amorphous InGaZnO<sub>4</sub> cooled from the melt at 270 K/ps, O atom (neighbours In at 2.05 Å (which has 5 O), Zn at 2.09 Å (5 O), In at 2.11 Å (5 O), In at 2.45 Å (6 O)), non-defective cell, melt-quench realization 6
functional: LAK ΔSCF on r2SCAN geometries
remark: not checked against measurements; a learned potential made the glass
O 1s BE shift vs. mean O BE of the defect-free film: -0.48 eV